Task: estimate the r²SCAN on PBEsol geometries result for randomly placed Rh atoms on Ni sites in NiAl (Pm-3m) (11.8 per 100 lattice sites, or 24% of the Ni sites).
Answer: estimated relative weight of Ni states in the Fermi-level PDOS 71 %, estimated relative weight of Al states in the Fermi-level PDOS 7 % and estimated relative weight of Rh states in the Fermi-level PDOS 22 %